First-principles data

| Compound | System | Theory | Remark | Result |
|---|---|---|---|---|
| H atom transfer from adsorbed SiHCH3 to the Si-terminated CoSi2(111) surface, leaving SiCH3* | - | harmonic transition-state theory on r2SCAN+rVV10//rev-vdW-DF2 | the same calculation in rev-vdW-DF2 missed its lab check on barriers; the barrier may be too low, as DFT didn't follow the whole path | log10 of the forward rate constant in s⁻¹ (200 °C) 4.4; log10 of the forward rate constant in s⁻¹ (300 °C) 5.8; log10 of the forward rate constant in s⁻¹ (400 °C) 6.9; log10 of the backward rate constant in s⁻¹ (300 °C, per site at unit coverages) 1.4 |
| near-interface oxygen vacancy in a-Al2O3/a-InGaZnO4 | 0.2 Å from interface 1 in a-InGaZnO4, coordinated by 1 Al, 1 Ga and 1 Zn | r2SCAN | one site in one model; shallow levels aren't counted; a lower structure may be missing | stable charge across the gap of amorphous InGaZnO4 2 e |